Computed values

Task: estimate the ωB97X-D3(BJ) result for the precursor complex in the gas-phase ligand metathesis of Rh(CH₃)F₅ with Al(CH₃)₃ giving Rh(CH₃)₂F₄ and Al(CH₃)₂F (quartet).
Answer: r_Rh–F (bond cleaved in the reaction) 2.24 Å, Rh-F Mayer bond order (bond broken by the reaction) 0.22, r_Al–C (bond cleaved in the reaction) 1.95 Å, Al-C Mayer bond order (bond broken by the reaction) 1.10, Rh-C bond distance (bond that forms during the reaction) 4.22 Å and Mayer bond order for the rhodium–carbon bond established in the course of the reaction 0.00

Task: estimate the ωB97X-D3(BJ) result for RhF₆ + AlI₃ → RhF₅I + AlFI₂ (gas-phase ligand exchange).
Answer: Rh–F bond distance (reacting bond, first reactant) 1.81 Å, Mayer bond order of the reacting Rh-F bond in the first reactant 0.90, Hirshfeld partial charge on the Rh atom of the first reactant 1.05 e, r(Al-I) for the reacting bond of reactant 2 2.43 Å, Mayer bond index for the Al-I bond that reacts in the second reactant 1.29 and Hirshfeld partial charge on the Al atom of the second reactant 0.35 e